DFT results

crystal  symmetry  theory  remark  bulk/shear modulus ratio  speed of sound (longitudinal) [km/s]  sound velocity vT (shear mode) [km/s]  average elastic wave velocity vm [km/s]  Debye temp. [K]  minimum lattice thermal conductivity κ_min [W m-1 K-1]
C10H8ClN3O2  P-1, no. 2  r²SCAN+rVV10  -  2.25  3.36  1.78  1.99  269  0.80
Ag3TiS4  P-43m  r²SCAN+rVV10  metallic, and in good metals electrons carry most of the heat  3.48  3.16  1.44  1.62  162  0.38